According to r2SCAN, ScOs in Pm-3m, No. 221 has a current spin polarisation (positive for majority spin) of 0.0 %, a smallest principal plasma frequency of 8.10 eV, a largest plasma energy ħω_p along any direction of 8.10 eV, a ρ × λ of 5.4 10⁻¹⁶ Ω m², a ρ0λ along the optimal transport axis of 5.4 10⁻¹⁶ Ω m² and a ρλ along the worst axis of 5.4 10⁻¹⁶ Ω m².

According to r²SCAN+rVV10, LuPbBi in P4/nmm, No. 129 has a current spin polarisation (positive for majority spin) of 0.0 %, an RMS Fermi velocity vF,rms of 7.86 10⁵ m/s, a smallest principal plasma frequency of 3.86 eV, a ρ × λ of 17.0 10⁻¹⁶ Ω m², a ρ0λ along the optimal transport axis of 14.8 10⁻¹⁶ Ω m² and a ρλ along the worst axis of 24.4 10⁻¹⁶ Ω m².

According to r²SCAN+rVV10, Y3AlC3 in Pmma, No. 51 has a current spin polarisation (positive for majority spin) of 0.0 %, an RMS Fermi velocity vF,rms of 5.18 10⁵ m/s, a smallest principal plasma frequency of 2.30 eV, a ρ × λ of 24.7 10⁻¹⁶ Ω m², a ρ0λ along the optimal transport axis of 19.6 10⁻¹⁶ Ω m² and a ρλ along the worst axis of 46.0 10⁻¹⁶ Ω m².

According to r2SCAN, CsRhPt3P2 in P4/nmm, No. 129 has a current spin polarisation (positive for majority spin) of 0.0 %, a smallest principal plasma frequency of 0.38 eV, a largest plasma energy ħω_p along any direction of 3.79 eV, a ρ × λ of 27.9 10⁻¹⁶ Ω m², a ρ0λ along the optimal transport axis of 18.8 10⁻¹⁶ Ω m² and an RMS Fermi velocity vF,rms of 4.97 10⁵ m/s.

At the r²SCAN+rVV10 level, LaIr2B2 in Fddd shows a current spin polarisation (positive for majority spin) of 0.0 %, an RMS Fermi velocity vF,rms of 4.37 10⁵ m/s, a smallest principal plasma frequency of 2.96 eV, a ρ × λ of 17.2 10⁻¹⁶ Ω m², a ρ0λ along the optimal transport axis of 12.5 10⁻¹⁶ Ω m² and a ρλ along the worst axis of 23.4 10⁻¹⁶ Ω m².

According to r2SCAN, ZrTeI in P3m1, No. 156 has a current spin polarisation (positive for majority spin) of 0.0 %, a smallest principal plasma frequency of 1.67 eV, a largest plasma energy ħω_p along any direction of 4.27 eV, a ρ × λ of 19.0 10⁻¹⁶ Ω m², a ρ0λ along the optimal transport axis of 14.0 10⁻¹⁶ Ω m² and a ρλ along the worst axis of 67.1 10⁻¹⁶ Ω m².

According to r²SCAN+rVV10, Pd2Te2I in P-3m1 has a current spin polarisation (positive for majority spin) of 0.0 %, an RMS Fermi velocity vF,rms of 5.13 10⁵ m/s, a smallest principal plasma frequency of 3.54 eV, a ρ × λ of 14.7 10⁻¹⁶ Ω m², a ρ0λ along the optimal transport axis of 12.9 10⁻¹⁶ Ω m² and a ρλ along the worst axis of 20.4 10⁻¹⁶ Ω m².

According to r2SCAN, Y4GaGe2 in I-42d, No. 122 has a current spin polarisation (positive for majority spin) of 7 %, a smallest principal plasma frequency of 1.79 eV, a largest plasma energy ħω_p along any direction of 2.02 eV, a ρ × λ of 33.7 10⁻¹⁶ Ω m², a ρ0λ along the optimal transport axis of 31.9 10⁻¹⁶ Ω m² and a ρλ along the worst axis of 38.1 10⁻¹⁶ Ω m².